DFT results

## rhombohedral LuMn5Bi6 (R3m, no. 160)
DFT (r2SCAN) results
D_calc: 9.22 g/cm³
ΔE vs. competing phases: 49 meV per atom
cohesive energy: 2.99 eV atom⁻¹
total density of states (TDOS) at E_F: 0.35 per eV per atom